Simulation summary

Task: estimate the rev-vdW-DF2 result for an epitaxial V film lattice-matched in plane to the bare TiN(100) substrate (remark: the same calculation in r2SCAN+rVV10 missed its lab check on wetting; the program warned about an electronic state).
Answer: adsorption energy per atom of the first monolayer, free-atom reference (positive = exothermic) 4.45 eV

Q: What does r2SCAN+rVV10 give for a freestanding HfO$_2$ membrane with (001) faces and 6 cation layers, derived from the polar oIII polymorph (Pca2_1) (polar c direction, ε$_∥$ = +1.5% (biaxial), both faces bare, their signs taken from the polarization as cut) (remark: not checked against measurements)?
A: The bulk stress σ$_{xx}$ at the same strain (x along the 5.09 Å in-plane cell edge, tension positive) is 7.26 GPa, the σ$_{22}$ for bulk material strained to match the film (axis 2 in-plane and perpendicular to the 5.09 Å cell edge, tension positive) is 7.00 GPa and the bulk shear stress magnitude τ at the same strain (in-plane, along the 5.09 Å cell edge) is 0.02 GPa.

Q: What does r2SCAN+rVV10 give for the reaction [C2H5S]* + HfCp(NMe2)3 → NMe2* + [C2H5S]Hf(C5H5)(NMe2)2 (HfCp(NMe2)3 = (cyclopentadienyl)tris(dimethylamido)hafnium) at a full inhibitor layer of diethyl sulfide (bound by Et2S → C2H5S* + C2H5*; 2.5 per nm²) on clean Ru(0001) (1.57 nm² supercell)?
A: The transition-state Hf–S distance (reacting atoms) is 2.85 Å, the transition-state Hf–N distance (reacting atoms) is 3.30 Å, the transition-state N–Ru distance (reacting atoms) is 2.04 Å and the transition-state S–Ru distance (reacting atoms) is 3.42 Å.

Task: estimate the ωB97M-V/SMD//B3LYP-D4 result for the aqueous etch step in which HF and H$_3$O⁺ together break the Si-O bond of the Hf-silicate cluster Si(OH)$_3$-OHf(OH)$_3$ (3 more waters included explicitly, 1 mol dm⁻³ etchant with its components already associated, proceeds associatively) (remark: this method missed its lab check; includes the metal's uptake of water; the metal may hold too few waters; forms with a further bridge, which can be much lower, were left out).
Answer: electronic energy of the pre-reaction complex with respect to the separated reactants -183.7 kJ mol⁻¹, electronic energy of INT1 (adduct) relative to the isolated reactants -160.1 kJ mol⁻¹, electronic energy change from the isolated reactants to transition state 2 (2 transfers of hydrogen) -127.6 kJ mol⁻¹, electronic energy of the adduct intermediate IM2 with respect to the separated reactants -173.9 kJ mol⁻¹, electronic energy of the third saddle point (Si-O breaking) relative to the separated-reactant limit -153.1 kJ mol⁻¹ and electronic energy of the product complex relative to the isolated reactants -167.5 kJ mol⁻¹

Task: estimate the r2SCAN+rVV10 result for the reaction SiCl2(g) + H* → SiHCl2* (insertion in a surface bond) at a surface Si atom on H/Si(001)-(2×1) with ε∥ = −1.5% (2.29 nm² surface cell).
Answer: d_Si-Si (new bond, final state) 2.35 Å and Si-H bond length of the newly formed bond in the product 1.48 Å

Task: estimate the HSE06-D3(BJ)//r2SCAN+rVV10 result for the etch reaction ZnO(s) + 2 Hacac(g) → Zn(acac)2(g) + H2O(g) of bulk ZnO crystal (space group P63mc) (remark: only r2SCAN+rVV10 has a lab check's verdict).
Answer: energy change of the overall reaction per etched atom 0.34 eV

Task: estimate the ωB97M-V//r2SCAN+rVV10 result for the reaction O-Hf(NEt2)3* + H → O-Hf(NEt2)2(NEtCHMe)* + H2 (hydrogen abstraction by a radical; following O-H* + Hf(NEt2)4 → O-Hf(NEt2)3* + HNEt2; the grafted Hf is bonded to one O and one OH of the surface) on α-cristobalite SiO$_2$(101) terminated by 4.9 non-geminal single silanol groups per nm² (1.63 nm² surface cell) (remark: not checked against measurements; no saddle was found).
Answer: overall barrier height, largest energy difference between any state and a later, higher one, counting desorption 0.06 eV

Q: What does PBEsol give for wurtzite AlN with Sc on 33.3% of the cation sites ((0001) film at +1% biaxial strain, one quasi-random Al32Sc16N48 cell, single domain) (remark: not checked against measurements)?
A: The stiffness matrix element C11 is 290 GPa, the stiffness matrix element C12 is 145 GPa, the stiffness matrix element C13 is 132 GPa, the stiffness matrix element C33 is 160 GPa and the stiffness matrix element C44 is 105 GPa.

Task: estimate the r2SCAN result for a suspended (110)-oriented film, 1.84 nm in thickness, of tetragonal CuAl$_2$ (space group #140) (17 atomic layers, Al termination on both faces, as-cut d$_{12}$ = 1.35 Å to the subsurface Al layer, ordered F overlayer on the top face, coverage 4.9 atoms nm⁻²).
Answer: Fermi-level DOS normalized per conductor atom 0.313 states/(eV atom)

Q: What does PBEsol (partly with r2SCAN force constants) + T-matrix and Boltzmann transport give for Er on C's site in 4H-SiC (space group P63mc) (4H polytype, quasi-cubic (k) C site, charge +2, 1 unpaired electron, Er relaxed off the site, no free-carrier scattering, 1e20 defects/cm³, averaged over directions) (remark: the same calculation in r2SCAN missed its lab check on dopants that give free carriers; the defect's scattering is probably a little low; leaves out scattering by the defect's spin or reorientation; from a small supercell, whose images affect the defect strongly)?
A: The lattice thermal conductivity κ$_L$ at 300 K for a boundary mean free path of 20 nm is 19.3 W/mK, the lattice thermal conductivity κ$_L$ at 300 K for a boundary mean free path of 100 nm is 33.3 W/mK and the lattice thermal conductivity κ$_L$ at 300 K for a boundary mean free path of 1000 nm is 44.8 W/mK.

Q: What does harmonic transition-state theory on rev-vdW-DF2 give for MoF$_3$* → MoF$_2$* + F* on the Si-terminated Mo$_3$Si(110) surface (remark: this method missed its lab check on barriers; further bonds break past the saddle)?
A: The log10 of the forward rate constant in s⁻¹ at 200 °C is 12.7, the log10 of the forward rate constant in s⁻¹ at 300 °C is 12.9, the log10 of the forward rate constant in s⁻¹ at 400 °C is 13.0 and the 300 °C reverse rate constant per site at unit coverages, log10(k/s⁻¹) is 11.0.

Q: What does HSE06 give for substitutional N at the O site in amorphous InGaZnO$_4$ (4-site mean, nearest neighbours of the replaced O: 3 In, 1 Zn) (remark: a learned potential made the glass; not checked against measurements, and a related check on crystals missed; the RPA puts such levels lower in energy)?
A: The (+/-) defect level below the bottom of the conduction band is 1.35 eV.